Simulation summary

crystal  case  method  remark  ΔEf^eff vs. stoichiometric bulk at 300 °C [eV]
Si_ad on Si-terminated C11b WSi2(001)  ideal bulk truncation, energetically most favorable termination  GGA-PBEsol  not checked against measurements; this ideal face wouldn't be stable in equilibrium; may not be converged with the cell's size  -0.97
the Pd adatom on Si-terminated MnP-type PdSi(001)  ideal cut, lowest-energy termination  GGA-PBEsol  not checked against measurements; its lowest form is 2 × Si vacancy plus 2 × Si adatom plus Pd adatom; a lower form of the defect may exist; may depend on the cell's size; may not be converged with the cell's size; this ideal face wouldn't be stable in equilibrium  -1.51